First-principles data

Q: What does PBEsol on HSE06 geometries give for the B_Si–Si_N pair in beta-Si₃N₄ (P6₃/m, No. 176) (charge +1, spin 1/2, on the N site with 3 Si at a mean 1.73 Å, about C1 symmetry, nucleus: Si with 4 N at 1.72 to 1.75 Å, 4.04 Å from the atom with the most spin)?
A: The net unpaired spin inside the atomic Voronoi polyhedron is 0.012 electrons.

Q: What does PBEsol on HSE06 geometries give for the Si_Al–Nᵢ pair in wurtzite AlN (P6₃mc, No. 186) (charge +1, spin 1/2, about Cs symmetry, nucleus: Si with 4 N at 1.70 to 1.76 Å, part of the defect, 1.7 Å from the atom with the most spin)?
A: The net unpaired spin inside the atomic Voronoi polyhedron is 0.016 electrons.